Calculated properties

Calculations on valence-band holes in GeSi3 in P-4m2, No. 115 with PBEsol on HSE06 bands + spin-orbit coupling yield an a-axis conductivity mass at room temperature of 0.36 m₀ and a transport effective mass in the c direction at room temperature of 0.39 m₀.
Calculations on valence-band holes in calcium tin oxide (CaSnO3) in R-3, No. 148 with PBEsol on HSE06 bands (remark: The power factor isn't converged with the carriers' mesh of wavevectors; At their thermal speed the carriers would travel less than 0.5 nm between collisions, so transport in bands, which the calculation assumes, doesn't hold) yield an a-axis conductivity mass at room temperature of 3.3 m₀ and a transport effective mass in the c direction at room temperature of 5.4 m₀.
With PBEsol on HSE06 bands + spin-orbit coupling, we obtain for valence-band holes in 1T-hafnium disulphide in P-3m1, No. 164 (remark: The mobility isn't shown to be converged with the carriers' mesh of wavevectors; The power factor isn't converged with the carriers' mesh of wavevectors) an a-axis conductivity mass at room temperature of 2.9 m₀ and a transport effective mass in the c direction at room temperature of 0.34 m₀.
Calculations on electrons in AgAlTe2 in I-42d with PBEsol on HSE06 bands + spin-orbit coupling yield an a-axis conductivity mass at room temperature of 0.16 m₀ and a transport effective mass in the c direction at room temperature of 0.15 m₀.
Calculations on electrons as charge carriers in Mg2PN3 in Cmc21, No. 36 with PBEsol on HSE06 bands yield a conductivity mass (300 K) of 0.41 m₀, a total density-of-states effective mass at room temperature of 0.40 m₀, an effective DOS at room temperature of 0.64 ×10¹⁹ per cm³, a modeled Seebeck coefficient at a carrier concentration of 1 × 10¹⁸ cm⁻³ and 300 K of -340 uV/K, an optical permittivity ε_opt of 3.80 and a static dielectric constant of 9.3.
Calculations on electrons as charge carriers in 4H-silicon carbide with PBEsol on HSE06 bands (remark: The power factor isn't converged with the carriers' mesh of wavevectors) yield an a-axis conductivity mass at room temperature of 0.38 m₀ and a transport effective mass in the c direction at room temperature of 0.33 m₀.
With PBEsol on HSE06 bands + spin-orbit coupling, we obtain for valence-band holes in 2H-zinc(II) selenide an a-axis conductivity mass at room temperature of 0.69 m₀ and a transport effective mass in the c direction at room temperature of 1.2 m₀.
With PBEsol on HSE06 bands + spin-orbit coupling, we obtain for holes in wurtzite GaP in P63mc an a-axis conductivity mass at room temperature of 0.59 m₀ and a transport effective mass in the c direction at room temperature of 0.91 m₀.
Calculations on valence-band holes in ilmenite-type zinc metatitanate with PBEsol on HSE06 bands (remark: Along at least one direction, the mobility isn't converged; The power factor isn't converged with the carriers' mesh of wavevectors) yield an a-axis conductivity mass at room temperature of 1.7 m₀ and a transport effective mass in the c direction at room temperature of 1.6 m₀.
Calculations on electrons as charge carriers in germanium(IV) sulfide (GeS2) in I-42d, No. 122 with PBEsol on HSE06 bands + spin-orbit coupling yield an a-axis conductivity mass at room temperature of 1.4 m₀ and a transport effective mass in the c direction at room temperature of 0.73 m₀.
Calculations on valence-band holes in 1T-tin(IV) selenide in P-3m1, No. 164 with PBEsol on HSE06 bands + spin-orbit coupling (remark: Along at least one direction, the mobility isn't converged) yield an a-axis conductivity mass at room temperature of 0.96 m₀ and a transport effective mass in the c direction at room temperature of 0.70 m₀.
Calculations on valence-band holes in zircon-type yttrium orthovanadate with PBEsol on HSE06 bands (remark: At their thermal speed the carriers would travel less than 0.5 nm between collisions, so transport in bands, which the calculation assumes, doesn't hold) yield an a-axis conductivity mass at room temperature of 3.2 m₀ and a transport effective mass in the c direction at room temperature of 7.1 m₀.
With PBEsol on HSE06 bands + spin-orbit coupling, we obtain for electrons as charge carriers in cadmium silicon phosphide (CdSiP2) in I-42d, No. 122 an a-axis conductivity mass at room temperature of 0.30 m₀ and a transport effective mass in the c direction at room temperature of 0.60 m₀.
Calculations on electrons as charge carriers in wurtzite-derived Zn2PN3 with PBEsol on HSE06 bands (remark: Along at least one direction, the mobility isn't converged) yield an a-axis conductivity mass at room temperature of 0.39 m₀, a 300 K effective mass for conductivity in the b direction of 0.34 m₀ and a transport effective mass in the c direction at room temperature of 0.32 m₀.
With PBEsol on HSE06 bands, we obtain for electrons as charge carriers in w-aluminum nitride an a-axis conductivity mass at room temperature of 0.32 m₀ and a transport effective mass in the c direction at room temperature of 0.30 m₀.
Calculations on electrons in Al2SbAs in P-4m2 with PBEsol on HSE06 bands yield an a-axis conductivity mass at room temperature of 0.21 m₀ and a transport effective mass in the c direction at room temperature of 0.25 m₀.